{"formula": "CaNiPt3O8", "sg": "R-3m", "case": "neutral Ni-on-Pt antisite, 26-atom cell", "xc": "HSE", "calculated maximum bandgap in the neighbourhood of the Fermi energy [eV]": 1.871, "calculated electronic gap between occupied and empty levels [eV]": 1.871, "cell spin magnetic moment [μ_B]": 4, "highest spin moment of any atom [μ_B]": 1.764}
{"formula": "IrSiTe(001) surface", "sg": "P2_1/c", "case": "film thickness 11.6 Å", "xc": "LAK", "remark": "doubtful: it includes the strain energy of another functional's geometry", "E_surf [J/m^2]": 0.96}
{"formula": "Sc5Pd4Al(110) surface", "sg": "P4/mmm", "case": "film thickness 9.3 Å", "xc": "HSE", "density of electronic states g(E) within roughly 0.2 eV on either side of the Fermi level [states/eV per atom]": 0.462}
{"formula": "HfMoSi4", "sg": "P4/mmm", "case": "neutral Mo monovacancy, 24-atom supercell, elemental reference states", "xc": "LDA", "remark": "doubtful: it includes the strain energy of another functional's geometry", "E_f [eV]": 4.39}
{"formula": "Zr5Ga2Sb", "sg": "Fmmm", "case": "Sn substituting for Sb, 1 in 4", "xc": "optB88-vdW", "density of electronic states g(E) within roughly 0.4 eV on either side of the Fermi level [states/eV per atom]": 1.178}
{"formula": "KYSiS4", "sg": "P2_1", "case": "Hf dopant on an Y site, substituted fraction x = 1/4", "xc": "r²SCAN", "cell length a [Å]": 6.352, "lattice parameter b [Å]": 6.581, "c [Å]": 8.580, "mean dopant-site bond length (CN = 7) [Å]": 2.710, "relative change in volume per atom [%]": -1.622}
{"formula": "GaSBr", "sg": "Pmn21", "case": "sheet, 2 layers", "xc": "rVV10", "electron affinity (EA) [eV]": 4.78}
{"formula": "AgInSO", "sg": "P2/m", "xc": "r²SCAN", "remark": "doubtful: the cell and its end members may not have kept one structure", "ΔE_mix vs. R-3m AgInO2 and R-3m AgInS2 [meV per atom]": 116.7}